Computed values

We ran transition-state theory on r2SCAN+rVV10 on (cyclopentadienyl)tris(dimethylamido)hafnium adsorbed on a full inhibitor layer of acetic acid (bound by AcOH → C2H3O2* + ½ H2; 7.6 per nm²), less one molecule per cell, on bare Ru(0001) surface (1.57 nm² cell) (remark: not checked against measurements; with estimated vibrations) and found that its log10 of the rate coefficient for molecular desorption in s⁻¹ at 150 °C is 12.6.
When bis(ethylcyclopentadienyl)ruthenium adsorbed on a full inhibitor layer of (dimethylamino)trimethylsilane (bound by SiMe3(NMe2) + H* → SiC3H9* + C2H7N; 2.0 per nm²) on β-Si₃N₄(0001) with 6.0 OH/nm² and 6.0 NH/nm² (1.50 nm² cell) is calculated with transition-state theory on ωB97M-V//r2SCAN+rVV10 (remark: not checked against measurements; the slab has a lower form; with estimated vibrations), the log10 of the rate coefficient for molecular desorption in s⁻¹ at 150 °C is 10.8 and the log10 of the rate coefficient for molecular desorption in s⁻¹ at 250 °C is 12.2.
When MoO2Cl2 adsorbed on a full inhibitor layer of aniline (bound by aniline + OH* → C6H6N* + H2O; 3.9 per nm²) on a-Ta₂O₅ with a surface OH coverage of 4.7 per nm² (1.27 nm² cell) is calculated with transition-state theory on HSE06-D3(BJ)//r2SCAN+rVV10 (remark: not checked against measurements; one patch of a glass that a learned potential made; the slab has a lower form; with estimated vibrations), the log10 of the rate coefficient for molecular desorption in s⁻¹ at 250 °C is 11.3, the log10 of the rate coefficient for molecular desorption in s⁻¹ at 400 °C is 12.5 and the log10 of the rate coefficient for molecular desorption in s⁻¹ at 550 °C is 13.2.
We ran transition-state theory on rev-vdW-DF2//r2SCAN+rVV10 on butylphosphonic acid adsorbed on Si(100)-(2×1):H with one H per dimer atom (1.18 nm² cell) (remark: not checked against measurements) and found that its log10 of the rate coefficient for molecular desorption in s⁻¹ at 150 °C is 12.0.
When tetrakis(dimethylamido)hafnium adsorbed on a full inhibitor layer of butanethiol (bound by BuSH → C4H9S* + ½ H2; 6.1 per nm²) on bare Co(0001) surface (1.47 nm² cell) is calculated with transition-state theory on optB88-vdW//r2SCAN+rVV10 (remark: not checked against measurements; with estimated vibrations), the log10 of the rate coefficient for molecular desorption in s⁻¹ at 150 °C is 12.2.
When dicarbonyl(methylcyclopentadienyl)(nitrosyl)molybdenum adsorbed on a full inhibitor layer of acetic acid (bound by AcOH → C2H3O2* + ½ H2; 7.4 per nm²), less one molecule per cell, on bare W(110) surface (1.48 nm² cell) is calculated with transition-state theory on optB88-vdW//r2SCAN+rVV10 (remark: not checked against measurements; with estimated vibrations), the log10 of the rate coefficient for molecular desorption in s⁻¹ at 150 °C is 11.8 and the log10 of the rate coefficient for molecular desorption in s⁻¹ at 250 °C is 13.0.
When MoOCl4 adsorbed on a full inhibitor layer of trimethoxy(propyl)silane (bound by Si(nPr)(OMe)3 + H* → SiC5H13O2* + CH4O; 2.8 per nm²) on a-SiO₂ with a surface OH coverage of 4.1 per nm² (1.45 nm² cell) is calculated with transition-state theory on HSE06-D3(BJ)//r2SCAN+rVV10 (remark: not checked against measurements; one patch of a glass that a learned potential made; the slab has a lower form; with estimated vibrations), the log10 of the rate coefficient for molecular desorption in s⁻¹ at 250 °C is 12.0 and the log10 of the rate coefficient for molecular desorption in s⁻¹ at 400 °C is 13.1.
When tetrakis(tert-butoxo)hafnium adsorbed on a full inhibitor layer of trimethoxy(propyl)silane (bound by Si(nPr)(OMe)3 + H* → SiC5H13O2* + CH4O; 2.5 per nm²) on a-HfO₂ with a surface OH coverage of 6.7 per nm² (1.19 nm² cell) is calculated with transition-state theory on HSE06-D3(BJ)//r2SCAN+rVV10 (remark: not checked against measurements; crowded by its periodic images; one patch of a glass that a learned potential made; with estimated vibrations), the log10 of the rate coefficient for molecular desorption in s⁻¹ at 150 °C is 10.9 and the log10 of the rate coefficient for molecular desorption in s⁻¹ at 250 °C is 12.8.
We ran transition-state theory on r2SCAN+rVV10 on tricarbonyl(cycloheptatriene)molybdenum adsorbed on a full inhibitor layer of butylphosphonic acid (bound by BuPO3H2 → PC4H10O3* + ½ H2; 5.9 per nm²), less one molecule per cell, on bare Mo(110) (1.54 nm² cell) (remark: not checked against measurements; the reference layer relaxed to a lower form; with estimated vibrations) and found that its log10 of the rate coefficient for molecular desorption in s⁻¹ at 150 °C is 12.4.
We ran transition-state theory on ωB97M-V//r2SCAN+rVV10 on Si2H6 adsorbed on Cl-covered Si₀.₅Ge₀.₅(100)-(2×1) in which both atoms of every dimer carry one Cl each (1.22 nm² cell) (remark: not checked against measurements; a lower, reacted state exists; one random arrangement of the alloy) and found that its log10 of the rate coefficient for molecular desorption in s⁻¹ at 150 °C is 12.7.
We ran transition-state theory on optB88-vdW//r2SCAN+rVV10 on bis(ethylcyclopentadienyl)ruthenium adsorbed on a full inhibitor layer of pyridine (bound by pyridine → C5H4N* + ½ H2; 4.7 per nm²) on bare Cu(111) surface (1.48 nm² cell) (remark: not checked against measurements; with estimated vibrations) and found that its log10 of the rate coefficient for molecular desorption in s⁻¹ at 150 °C is 10.6, its log10 of the rate coefficient for molecular desorption in s⁻¹ at 250 °C is 12.1 and its log10 of the rate coefficient for molecular desorption in s⁻¹ at 350 °C is 13.0.
When isopropoxodimethylaluminium adsorbed on a full inhibitor layer of aniline (bound by aniline + OH* → C6H6N* + H2O; 4.5 per nm²) on a-Al₂O₃ with a surface OH coverage of 7.2 per nm² (1.11 nm² cell) is calculated with transition-state theory on HSE06-D3(BJ)//r2SCAN+rVV10 (remark: not checked against measurements; one patch of a glass that a learned potential made; the slab has a lower form; with estimated vibrations), the log10 of the rate coefficient for molecular desorption in s⁻¹ at 150 °C is 12.2.
When H2 adsorbed on wz-CoO(0001) with 5.7 bridging OH nm⁻², as a model of the native oxide on cobalt (1.40 nm² cell) is calculated with transition-state theory on optB88-vdW//r2SCAN+rVV10 (remark: not checked against measurements; this method nearly closes the oxide's gap), the log10 of the rate coefficient for molecular desorption in s⁻¹ at 350 °C is 13.1 and the log10 of the rate coefficient for molecular desorption in s⁻¹ at 450 °C is 13.1.
When H2O adsorbed on a full inhibitor layer of aniline (bound by aniline + OH* → C6H6N* + H2O; 2.7 per nm²) on amorphous MoO₃ with 4.1 OH/nm² (model of the native oxide on Mo) (1.46 nm² cell) is calculated with transition-state theory on rev-vdW-DF2//r2SCAN+rVV10 (remark: r2SCAN+rVV10 missed its lab check on layers' densities and losses; one patch of a glass that a learned potential made), the log10 of the rate coefficient for molecular desorption in s⁻¹ at 150 °C is 12.4.
We ran transition-state theory on optB88-vdW//r2SCAN+rVV10 on HfCl4 adsorbed on a full inhibitor layer of butylphosphonic acid (bound by BuPO3H2 + OH* → PC4H10O3* + H2O; 4.5 per nm²), less one molecule per cell, on hydroxylated (1̄11) surface of monoclinic ZrO₂, with 4.5 bridging OH groups per nm² (1.33 nm² cell) (remark: not checked against measurements; a better pose may have been missed; the reference layer relaxed to a lower form; with estimated vibrations) and found that its log10 of the rate coefficient for molecular desorption in s⁻¹ at 150 °C is 9.3, its log10 of the rate coefficient for molecular desorption in s⁻¹ at 250 °C is 10.7 and its log10 of the rate coefficient for molecular desorption in s⁻¹ at 350 °C is 11.6.
We ran transition-state theory on optB88-vdW//r2SCAN+rVV10 on SiH3Cl adsorbed on Ge(100)-(2×1):H with one H per dimer atom (1.28 nm² cell) (remark: not checked against measurements) and found that its log10 of the rate coefficient for molecular desorption in s⁻¹ at 150 °C is 12.5 and its log10 of the rate coefficient for molecular desorption in s⁻¹ at 250 °C is 13.0.